Computed values

Zr2TeI2 [R3m] was studied in rev-vdW-DF2, where its net magnetic moment μ equals 0.0 μB/atom. CeTh6ZrO16 [R-3m, rhombohedral] was studied in DFT-r2SCAN, where its net magnetic moment μ equals 0.0 μB/atom. zinc-blende ZnO was studied in DFT-r2SCAN, where its net magnetic moment μ equals 0.0 μB/atom. In experiments on ZnO (P63mc), the saturation moment per atom is 0.0045 μB (298 K, defect-induced, 480 nm sputtered oxygen-tuned film; thicker films diamagnetic, SQUID magnetometry). Within DFT-r2SCAN, IrCu3 [Pmmn, orthorhombic] is found to have a net magnetic moment μ of 0.0 μB/atom. Magnéli phase Ti9O17 was studied in DFT-r2SCAN (remark: the magnetic order is undecided), where its net magnetic moment μ equals 0.0 μB/atom. Within DFT-r2SCAN, Li3CuCl4 [Pmn2_1, orthorhombic] is found to have a net magnetic moment μ of 0.0 μB/atom. Within r2SCAN+U, Mg4MnGe3O12 [R-3, rhombohedral] is found to have a net magnetic moment μ of 0.0 μB/atom. BaSrC4 [C2, monoclinic] was studied in DFT-r2SCAN, where its net magnetic moment μ equals 0.0 μB/atom. In13Ga14Sn2P27 [R3, rhombohedral] was studied in r2SCANh, where its net magnetic moment μ equals 0.0 μB/atom. Within r2SCAN+rVV10, Sc5Te4Se4 [P2/m, monoclinic] is found to have a net magnetic moment μ of 0.0 μB/atom. Within DFT-r2SCAN, Hf6In3C4 [P-6m2] is found to have a net magnetic moment μ of 0.0 μB/atom. BaAuSi [P2_13, cubic] was studied in DFT-r2SCAN, where its net magnetic moment μ equals 0.0 μB/atom. Within DFT-r2SCAN, TbHSe [P-6m2, hexagonal] (remark: 4f moments left out) is found to have a net magnetic moment μ of 0.0 μB/atom. Pb3V2O9 [P2_1/m, monoclinic] was studied in r2SCAN+U, where its net magnetic moment μ equals 0.0 μB/atom. Nb4XeF22 [P1, triclinic] was studied in r2SCAN+rVV10, where its net magnetic moment μ equals 0.0 μB/atom. Within DFT-r2SCAN, KCuCO3 [Cmce, orthorhombic] is found to have a net magnetic moment μ of 0.0 μB/atom.